Computed values

CaMg8Al4 intermetallic [C2/m], neutral Mg self-interstitial (Mg_i), 26-atom cell by MS-B86bl → density of states within about 0.4 eV of the Fermi level 0.382 states/eV per atom
NiSi [Pmmn], Pd substituting for Ni, 1 in 16 by HSE06 hybrid DFT → density of states within about 0.4 eV of the Fermi level 0.207 states/eV per atom
MgSc14Hf intermetallic [P4/mmm], neutral Sc vacancy (VSc) (site 5 of 5), 32-atom cell by DFT (PBEsol) → density of states within about 0.4 eV of the Fermi level 1.682 states/eV per atom
Pt3Cu2 intermetallic [C2/m] by DFT (PBEsol) → density of states within about 0.4 eV of the Fermi level 0.799 states/eV per atom
titanium tungsten molybdenum selenide (Ti2WMoSe8) [Imm2], substitutional Cl impurity at the Se site (ClSe) (site 3 of 4), 1 in 16 by r2SCAN+D3(BJ) → density of states within about 0.4 eV of the Fermi level 0.344 states/eV per atom
chromium palladium nitride (Cr3PdN) [R-3m] by DFT (PBEsol) (remark: not the ground state; doubtful) → density of states within about 0.4 eV of the Fermi level 1.282 states/eV per atom
gold zinc germanide (AuZnGe) [F-43m], substitutional Al impurity at the Zn site (AlZn), 1 in 8 by r2SCAN meta-GGA → density of states within about 0.4 eV of the Fermi level 0.263 states/eV per atom
BaCuSn [P63/mmc], neutral Sn interstitial, 24-atom cell by r2SCAN meta-GGA (remark: doubtful: a label or description may not fit the structure that was computed) → density of states within about 0.4 eV of the Fermi level 0.509 states/eV per atom
Ta3Ni intermetallic [Pm-3n] by DFT (PBEsol) → density of states within about 0.4 eV of the Fermi level 0.993 states/eV per atom
Sc4TiAl3 [P4/mmm], Lu substituting for Sc, 1 in 16 by HSE06 hybrid DFT → density of states within about 0.4 eV of the Fermi level 0.373 states/eV per atom, spin polarisation near the Fermi level -6.99 %, net spin moment of the cell 14.44 μB, largest spin moment on one atom 2.028 μB
Sc3Pt2Au intermetallic [P4/mmm], neutral Sc vacancy (VSc) (8-fold site), 24-atom cell by DFT (PBEsol) → density of states within about 0.4 eV of the Fermi level 0.604 states/eV per atom
Ta2NbMoCo12 intermetallic [C2], neutral Co vacancy (VCo) (site 1 of 6), 32-atom cell by r2SCAN meta-GGA → density of states within about 0.4 eV of the Fermi level 0.882 states/eV per atom
niobium cobalt arsenide (Nb4CoAs) [P4/mcc], neutral Co vacancy (VCo), 24-atom cell by DFT (PBEsol) → density of states within about 0.4 eV of the Fermi level 0.886 states/eV per atom
Ti2TaRu4Al intermetallic [R3m] by HSE06 hybrid DFT → density of states within about 0.4 eV of the Fermi level 0.051 states/eV per atom
scandium palladium telluride (ScPd5Te) [P4/mmm], neutral Sc vacancy (VSc), 28-atom cell by HSE06 hybrid DFT → density of states within about 0.4 eV of the Fermi level 0.265 states/eV per atom
lanthanum osmium gallium carbide (LaOs2Ga2C) [P4/mmm] by HSE06 hybrid DFT → density of states within about 0.4 eV of the Fermi level 0.387 states/eV per atom